{"compound": "scheelite-type scandium orthovanadate", "method": "GGA-PBEsol", "elastic constant C44 [GPa]": 44.49, "Poisson's ratio (Hill average)": 0.396, "longitudinal speed of sound in a polycrystal [km/s]": 7.228, "transverse speed of sound in a polycrystal [km/s]": 3.004, "elastic Debye temperature [K]": 464.7}
{"compound": "Nb7V", "space_group": "I4/mmm", "method": "PET-MAD-S 1.6 (machine-learned potential)", "elastic constant C44 [GPa]": 7.15, "Poisson's ratio (Hill average)": 0.443, "longitudinal speed of sound in a polycrystal [km/s]": 4.063, "transverse speed of sound in a polycrystal [km/s]": 1.299, "elastic Debye temperature [K]": 169.1}
{"compound": "Hg5Se4Te", "space_group": "R3m", "method": "PET-OMAD-S (machine-learned potential)", "elastic constant C44 [GPa]": 10.75, "Poisson's ratio (Hill average)": 0.380, "longitudinal speed of sound in a polycrystal [km/s]": 2.805, "transverse speed of sound in a polycrystal [km/s]": 1.236, "elastic Debye temperature [K]": 133.8}
{"compound": "In2Al4Sb3As3", "space_group": "P3m1", "method": "MACE-MPA-0 (machine-learned potential)", "elastic constant C44 [GPa]": 19.92, "Poisson's ratio (Hill average)": 0.312, "Vickers hardness (empirical estimate) [GPa]": 3.238, "longitudinal speed of sound in a polycrystal [km/s]": 4.165, "transverse speed of sound in a polycrystal [km/s]": 2.176, "elastic Debye temperature [K]": 237.7}
{"compound": "PdZnZr4", "space_group": "P4/mmm", "method": "PET-OMat-S (machine-learned potential)", "elastic constant C44 [GPa]": 59.78, "Poisson's ratio (Hill average)": 0.342, "longitudinal speed of sound in a polycrystal [km/s]": 4.540, "transverse speed of sound in a polycrystal [km/s]": 2.223, "elastic Debye temperature [K]": 271.9}
{"compound": "Sr2GaO4", "space_group": "I4/mmm", "method": "SevenNet-0 (machine-learned potential)", "elastic constant C44 [GPa]": 41.47, "Poisson's ratio (Hill average)": 0.329, "longitudinal speed of sound in a polycrystal [km/s]": 5.641, "transverse speed of sound in a polycrystal [km/s]": 2.845, "elastic Debye temperature [K]": 393.7}
{"compound": "Zn2Cd3S3Te2", "space_group": "R3m", "method": "PET-OMat-S (machine-learned potential)", "elastic constant C44 [GPa]": 15.64, "Poisson's ratio (Hill average)": 0.329, "longitudinal speed of sound in a polycrystal [km/s]": 3.773, "transverse speed of sound in a polycrystal [km/s]": 1.906, "elastic Debye temperature [K]": 210.8}
{"compound": "AlIn2N5Y2", "space_group": "R-3m", "method": "MACE-MPA-0 (machine-learned potential)", "elastic constant C44 [GPa]": 81.70, "Poisson's ratio (Hill average)": 0.299, "longitudinal speed of sound in a polycrystal [km/s]": 6.356, "transverse speed of sound in a polycrystal [km/s]": 3.402, "elastic Debye temperature [K]": 483.9}